amorphous SiO2 surface carrying 4.1 × 10¹⁴ OH/cm², band of the Hf-Cl stretch of Cl bonded to Hf (one mode per cell) at the reacting site before the step (O)2HfCl2* + H2O → (O)2HfCl(OH)* + HCl (earlier: HfCl4 binds at O-H and loses Cl as HCl, then the grafted group loses Cl as HCl to another O-H), A_cell = 1.5 nm² by HSE06-D3(BJ) (remark: not checked against measurements; one small patch, and a learned potential made the glass; less sure, as it couples to atoms that were held) → IR band intensity per simulation cell (electric field along the surface normal) 44 km/mol
wurtzite InN in P63mc, Mn on In's site, with chemical potentials relative to the elements of -1.12 eV for Mn and 0 eV for In by r2SCAN with HSE06 band edges (remark: an unsure finite-size correction; not checked against measurements) → charge-state +2 formation energy (EF at the VB maximum) -0.84 eV, defect formation enthalpy with the Fermi energy at midgap -0.16 eV
reaction Ir(EtCp)(chd)(g) → Ir(s) + cyclo[C(CHCH3)CHCHCHCH](g) + C6H6(g) + 3/2 H2(g), chd: 1,3-cyclohexadiene by rev-vdW-DF2 (remark: this method missed its lab check, putting depositions too far uphill) → ΔE_rxn (electronic) 0.45 eV, reaction Gibbs energy at 200 °C with all gaseous species at partial pressures of 1 bar -1.71 eV, reaction Gibbs energy at 300 °C with all gaseous species at partial pressures of 1 bar -2.08 eV, reaction Gibbs energy at 400 °C with all gaseous species at partial pressures of 1 bar -2.46 eV
aqueous [WO3(C2H4NO2)(C2H5NO2)]⁻, distorted octahedral, singlet, ligand bound by 1 amine N and 2 carboxyl O, protonated at amine N; ligand, in any protonation state: glycinate by ωB97M-V/SMD//B3LYP-D4 with no outer waters → Wiberg bond order, W–carboxyl O (minimum) 0.23, highest WBI among the bonds from W to the ligand's carboxyl O atoms 0.37, W–ligand Wiberg bond order (amine N donor) 0.29, minimum Wiberg index of the W=O bonds 1.32, greatest Wiberg BO of any W–oxo bond 1.53
amorphous In-Zn oxide (In:Zn = 5:1), In atom (bonded to 6 O; 3.84 Å from the defect) at an O vacancy holding one H (charge +1; as H on metal; the missing O was bonded to 2 In and 2 Zn; nearest metals Zn at 1.9 Å, In at 2.2 Å, In at 2.3 Å, Zn at 2.7 Å and In at 3.8 Å) by r2SCAN (remark: not checked against measurements; a learned potential made the glass; without the cell's charged background, about 0.2 eV higher per unit of positive charge; with the core hole its sign may differ) → initial-state chemical shift of the In 1s binding energy from its mean in the defect-free film -0.71 eV, initial-state contribution to the In 1s binding energy shift, referenced to the same atom with no defect present 0.02 eV
zinc blende aluminum arsenide, complex formed by an O dopant on an As site and a C dopant on an As site, charge 0, Cs symmetry, local vibrational mode: the 6th highest of 12 found about its light atoms, mostly of atoms other than the defect's C and O by r2SCAN (remark: further local modes may be missing; may lie within the host's longitudinal optical band) → fractional contribution to the kinetic energy of the mode from one aluminum atom located 1.95 Å from the defect carbon 0.21, fractional contribution to the kinetic energy of the mode from one aluminum atom located 2.05 Å from the defect carbon 0.20, fractional contribution to the mode's kinetic energy from the larger contributor of 2 aluminum atoms 2.04 Å from the defect's carbon 0.18, fractional contribution to the mode's kinetic energy from the smaller contributor of 2 aluminum atoms 2.04 Å from the defect's carbon 0.18
polar Pca2₁ phase of Hf0.5Zr0.5O2 with 3.12 cat.% Si and 3.12 cat.% Ce, 0 GPa, Hf15Zr15SiCeO64 quasirandom supercell, single configuration, single domain, 1-axis on the long axis, 3-axis on the polarization vector as defined from cubic fluorite by HSE06 (remark: not checked against measurements) → piezoelectric tensor component e33 -1.14 C/m², piezoelectric tensor component e31 -1.87 C/m², piezoelectric tensor component e32 -1.56 C/m², piezoelectric tensor component e15 -0.24 C/m², piezoelectric tensor component e24 0.67 C/m²
bixbyite indium oxide, Sc dopant on an In site, indium site of C2 point symmetry, charge q = +2, scattering from mobile carriers omitted, [defect] = 1 × 10²⁶ m⁻³ by HSE06 (partly with r2SCAN force constants) + T-matrix and Boltzmann transport (remark: the same calculation in r2SCAN missed its lab check on dopants that give free carriers; the defect's scattering is probably a little low) → loss of lattice thermal conductivity (LTC) at 300 K 11 %, 300 K thermal resistivity rise due to defects 9.6 m K/kW
bare Cu(100) surface, N atom (bonded to N and O, and to Cu of the surface) of intact adsorbed N2O, areal coverage of 0.99 per square nanometer by r2SCAN+rVV10 (remark: at best metastable, as a reacted form is lower) → bond distance R(N–N) 1.26 Å, r(N-O) 1.32 Å, adsorbate–substrate bond distance d(N–Cu) 2.02 Å, perpendicular height above the outermost heavy atom of the adsorbate-free substrate 1.7 Å
rutile SnO2(110) bearing terminal and bridging OH at 4.7 and 4.7 nm⁻² respectively, S atom (in SH; bonded to H, and to Sn of the surface; accepting 2 H bonds from O, donating an H bond to O) of the adsorbed product of the step OH* + H2S → SH* + H2O, areal coverage of 0.78 per square nanometer by r2SCAN on r2SCAN+rVV10 geometries (remark: the product may have lower forms) → ground-state QTAIM charge of S -0.52 e, Bader charge on S in the core-hole state, including the charge of the hole -0.33 e, Bader electrons gained by the adsorbate upon core-hole creation (overestimates the charge transfer) 0.43
reaction of adsorbed MoCl4 with adsorbed SiH3 to adsorbed MoCl3 and adsorbed SiH3Cl on Mo/Si-terminated tetragonal MoSi2(110) by harmonic transition-state theory on r2SCAN+rVV10//rev-vdW-DF2 (remark: the same calculation in rev-vdW-DF2 missed its lab check on barriers) → log10 of the forward reaction rate per site in s⁻¹ at unit coverages and 200 °C 4.7, log10 of the forward reaction rate per site in s⁻¹ at unit coverages and 300 °C 6.2, log10 of the forward reaction rate per site in s⁻¹ at unit coverages and 400 °C 7.3, log10 of the backward rate constant in site⁻¹ s⁻¹ at 300 °C and unit coverages 9.2
gaseous TaCl4(StBu), name: (tert-butanethiolato)tetrachlorotantalum by G0W0@ωB97X-D3(BJ)//ωB97X-D3(BJ) (remark: not checked against measurements) → ionization energy of occupied level 13, counted from the highest, degenerate levels grouped 14.0 eV, ionization energy of occupied level 14, counted from the highest, degenerate levels grouped 14.3 eV, ionization energy of occupied level 15, counted from the highest, degenerate levels grouped 14.4 eV, ionization energy of occupied level 16, counted from the highest, degenerate levels grouped 15.7 eV, ionization energy of occupied level 17, counted from the highest, degenerate levels grouped 16.1 eV, ionization energy of occupied level 18, counted from the highest, degenerate levels grouped 18.4 eV